Computed values

PtSrAs (P6₃/mmc), Pb substituting for As, substituted fraction x = 1/8 by DFT (PBE) (remark: doubtful) -> density of electronic states g(E) within roughly 0.4 eV on either side of the Fermi level 0.586 states/eV per atom
CuBi (P6₃/mmc), neutral Bi antisite on the Cu site, supercell size: 32 atoms by DFT (PBEsol) -> density of electronic states g(E) within roughly 0.4 eV on either side of the Fermi level 0.427 states/eV per atom
Mo2WVS8 (Pmm2) by DFT (PBE) -> density of electronic states g(E) within roughly 0.4 eV on either side of the Fermi level 0.240 states/eV per atom
Nb3W2C2N3 (P3m1), neutral W vacancy (site 1 of 2), 40-atom cell by r²SCAN+rVV10 -> density of electronic states g(E) within roughly 0.4 eV on either side of the Fermi level 0.244 states/eV per atom
layered LiTiO2 (R-3m) by DFT (r2SCAN) -> density of electronic states g(E) within roughly 0.4 eV on either side of the Fermi level 0.422 states/eV per atom
RhGe (P63mc), (11-20) surface, 7.4 Å film by DFT-LDA -> density of electronic states g(E) within roughly 0.4 eV on either side of the Fermi level 0.499 states/eV per atom
Ti₂HfN₃ (Immm), C substituting for N (site 1 of 2), 16.7% C substitution by revPBE -> density of electronic states g(E) within roughly 0.4 eV on either side of the Fermi level 0.372 states/eV per atom
Cu2Al3 (P-1), neutral Al-on-Cu antisite, 35-atom cell by DFT (PBEsol) -> density of electronic states g(E) within roughly 0.4 eV on either side of the Fermi level 0.307 states/eV per atom
NiMoP (P6̄2m), neutral vacant P site (3-fold site), supercell size: 27 atoms by revPBE -> density of electronic states g(E) within roughly 0.4 eV on either side of the Fermi level 0.648 states/eV per atom
inverse Heusler Mn2RuSi (F-43m), neutral Si vacancy, 32-atom cell by DFT (PBE) (remark: doubtful) -> density of electronic states g(E) within roughly 0.4 eV on either side of the Fermi level 0.609 states/eV per atom, spin polarization near EF 81.12 %, net spin magnetic moment per cell 12.13 μ_B, largest single-site spin moment (m_max) 2.965 μ_B
MoNbSe₄ (Cm) by GFN1-xTB (tight binding) -> density of electronic states g(E) within roughly 0.4 eV on either side of the Fermi level 0.691 states/eV per atom
Mg4Ag3Au (Im-3m) by DFT (r2SCAN) -> density of electronic states g(E) within roughly 0.4 eV on either side of the Fermi level 0.276 states/eV per atom, alloy formation enthalpy from the Pm3̄m parent compounds MgAu and MgAg -4.263 meV/atom
Pt₂SrBaAs₂ (P3̄m1), neutral vacant Ba site, supercell size: 24 atoms by DFT (PBEsol) (remark: doubtful) -> density of electronic states g(E) within roughly 0.4 eV on either side of the Fermi level 0.636 states/eV per atom
MgAg (R-3m) by DFT (PBE) -> density of electronic states g(E) within roughly 0.4 eV on either side of the Fermi level 0.318 states/eV per atom
L12 Ni₃Cu by DFT (PBE) -> density of electronic states g(E) within roughly 0.4 eV on either side of the Fermi level 1.284 states/eV per atom, spin polarization near EF -45.41 %, largest single-site spin moment (m_max) 0.472 μ_B
cubic Laves phase Ir₂Sc, Pt substituting for Ir, 25% Pt substitution by DFT-LDA -> density of electronic states g(E) within roughly 0.4 eV on either side of the Fermi level 0.850 states/eV per atom
CoNi2Al3 (P-3m1), Au substituting for Ni, 25% Au by DFT (PBEsol) -> density of electronic states g(E) within roughly 0.4 eV on either side of the Fermi level 0.548 states/eV per atom
Al₂CuIr (P4/mmm) by DFT (r2SCAN) -> density of electronic states g(E) within roughly 0.4 eV on either side of the Fermi level 0.254 states/eV per atom
SnSi₇C₆Ge₂ (Pm), Fe substituting for Si (site 6 of 7), 7.14% Fe substitution by DFT (PBEsol) -> density of electronic states g(E) within roughly 0.4 eV on either side of the Fermi level 0.168 states/eV per atom, spin polarization near EF -25.78 %
NiCo₂Si₆ (P3̄m1) by r²SCAN+rVV10 -> density of electronic states g(E) within roughly 0.4 eV on either side of the Fermi level 0.210 states/eV per atom
SnFe₃ (P6₃/mmc), Pb substituting for Sn, 16.7% Pb substitution by DFT (PBEsol) -> density of electronic states g(E) within roughly 0.4 eV on either side of the Fermi level 0.737 states/eV per atom, spin polarization near EF -19.62 %, net spin magnetic moment per cell 40.05 μ_B, largest single-site spin moment (m_max) 2.247 μ_B
Al₂Nb₃HfC₂ (P3m1) by DFT (r2SCAN) -> density of electronic states g(E) within roughly 0.4 eV on either side of the Fermi level 0.329 states/eV per atom
Na4Li2ZnGa2 (Cm) by AM05 -> density of electronic states g(E) within roughly 0.4 eV on either side of the Fermi level 0.387 states/eV per atom
PtTiSe₃Te, I substituting for Te in a sheet, substituted fraction x = 1/6 by DFT (PBE) -> density of electronic states g(E) within roughly 0.4 eV on either side of the Fermi level 0.215 states/eV per atom